Computed values

| Crystal | Space group | System | Functional | Remark | Result |
|---|---|---|---|---|---|
| Pd₃NiGe₂Si₂ | Pm, monoclinic | - | PET-OMat-S (machine-learned potential) | - | cell volume per atom 15 Å³ per atom |
| TeMoO6 | P4/mmm | on the lattice of WMoO6 | DFT-PBEsol | doubtful | density of states within about 0.2 eV of the Fermi energy 0.136 states/eV per atom |
| Mn2SiTeO7 | Cm | - | DFT-PBEsol | - | heat of formation -1.7 eV atom⁻¹ |
| cubic double perovskite strontium chromium rhenium oxide | - | - | DFT (r2SCAN) | doubtful | density of states within about 0.2 eV of the Fermi energy 0.251 states/eV per atom; spin polarization near E_F -100 %; largest atomic spin magnetic moment 2.538 μ_B |